First-principles data

PtCdAl2 (Cmcm), (010) surface | DFT (r2SCAN) | surface energy 1.02 J/m2
Mn2CuAl3 (Cmmm), (010) surface | DFT (r2SCAN) | surface energy 1.68 J/m2
monoclinic Ir$_{2}$AsO$_{6}$(001) surface (C2/m) | DFT-PBEsol | surface energy 0.37 J/m2
tetragonal Sn$_{2}$Cu$_{2}$Ca(211) surface (P4/nmm) | DFT (r2SCAN) | surface energy 0.89 J/m2
Hf2InGa2 (P4/mbm), (100) surface | DFT (r2SCAN) | surface energy 1.34 J/m2
monoclinic Sr$_{2}$KSi$_{4}$O$_{10}$F(100) surface (P2$_{1}$/c) | DFT (r2SCAN) | surface energy 0.76 J/m2
orthorhombic PdTiZr(311) surface (Amm2) | DFT (r2SCAN) | surface energy 1.81 J/m2
α-SrSiO$_{3}$(110) surface (C2/c) | r2SCAN+rVV10 | surface energy 0.98 J/m2
cubic PtTi$_{6}$Sb(321) surface (Pm$\bar{3}$) | DFT-PBEsol | surface energy 2.18 J/m2
hexagonal CoMnGe(11$\bar{2}$0) surface (P6$_{3}$mc) | DFT (r2SCAN) (remark: perhaps lowered by a distortion) | surface energy 1.55 J/m2
orthorhombic NiMo$_{5}$Ta$_{6}$(001) surface (Immm), NSP calculation | DFT (r2SCAN) | surface energy 2.74 J/m2
monoclinic GeS$_{2}$(100) surface (P2$_{1}$/c) | r2SCAN+rVV10 | surface energy 0.12 J/m2